Simulation summary

formula, case, method, remark, result
amorphous HfO2 with 6.7 OH/nm², "reaction O-H* + Hf(OiPr)4 → O-Hf(OiPr)3* + iPrOH (Hf(OiPr)4 = tetraisopropoxohafnium), cell footprint 2.39 nm², gas pressure set to 10 Pa", transition-state theory on r²SCAN+rVV10, this method missed its lab check on sticking probabilities; one patch of a glass that a learned potential made, "activation energy of the reaction from the adsorbed state, from the local Arrhenius slope at 250 °C 0.73 eV; log10 of the pre-exponential factor for the reaction from the adsorbed state in s⁻¹ at 250 °C 12.7; log10 of the forward rate constant from the adsorbed state (s⁻¹) at 250 °C 5.7; decadic logarithm of the reverse reaction rate constant, k in s⁻¹, at 250 °C 12.7; log10 γ (γ = reaction probability per collision) at 250 °C 0.0"
"wz-CoO(0001) with 5.7 bridging OH nm⁻², as a model of the native oxide on cobalt", "reaction [C2H5O]* + Ru(tmm)(CO)3 → [C2H5O]Ru(tmm)(CO)2* + CO (Ru(tmm)(CO)3 = tricarbonyl(trimethylenemethane)ruthenium) at a full inhibitor layer of ethanol (bound by EtOH + OH* → C2H5O* + H2O; 5.7 per nm²), cell footprint 1.40 nm², gas pressure set to 10 Pa", transition-state theory on rev-vdW-DF2//r²SCAN+rVV10, "not checked against measurements; from a constrained structure, not a true saddle; this method nearly closes the oxide's gap; with estimated vibrations", "activation energy of the reaction from the adsorbed state, from the local Arrhenius slope at 250 °C 4.55 eV; log10 of the forward rate constant from the adsorbed state (s⁻¹) at 250 °C -30.8; log10 γ (γ = reaction probability per collision) at 250 °C -46.5"